Computed values

AgHgS (space group Ima2) by TPSSh => theoretical VBM–CBM gap 1.57 eV
Cd2HgZnTe4 (space group Cm), +4.5% shear deformation between [001] and [010] by HSE06 => theoretical VBM–CBM gap 1.04 eV
MgBe3Se4 (space group P-43m), +3% isotropic strain within the (001) plane by HSE06 => theoretical VBM–CBM gap 3.36 eV
C4H5NO4S (space group P-1), +2% isotropic strain within the (100) plane by HSE06+D3(BJ) => theoretical VBM–CBM gap 4.85 eV
PbMn2F6 (space group P-31m) by LDA+U => theoretical VBM–CBM gap 2.95 eV
K2NaNF6 (space group Fm-3m) by CAM-B3LYP => theoretical VBM–CBM gap 7.25 eV
Hf4Ru8SnGe3 (space group Pm-3m) by r2SCAN => theoretical VBM–CBM gap 0.00 eV
FeCo5Ga2 (space group I4/mmm), +2% [100] uniaxial strain by PBEsol+DMFT => theoretical VBM–CBM gap 0.00 eV
Hf3Te4 (space group C2/m), at 4.5 GPa by revTPSS => theoretical VBM–CBM gap 0.00 eV
InV4NiSe8 (space group F-43m) by optB88-vdW => theoretical VBM–CBM gap 0.00 eV
AlGeP (space group P3m1) by B1WC => theoretical VBM–CBM gap 1.38 eV
VZnCd2Pb3 (space group C2/m), on the lattice of VZnCd2Ga3 by r2SCAN => theoretical VBM–CBM gap 0.00 eV
Ag2HgSnSTe3 (space group Cm) by HSE06 => theoretical VBM–CBM gap 0.45 eV
SrMg5Sn2O (space group Cm) by LDA => theoretical VBM–CBM gap 0.00 eV
Mg2RuH6 (space group Fm-3m), -1% uniaxial strain along [111] by PBEsol => theoretical VBM–CBM gap 3.00 eV
Sc2OS2 (space group P4/nmm) by HSE06+D3(BJ) (remark: doubtful) => theoretical VBM–CBM gap 0.41 eV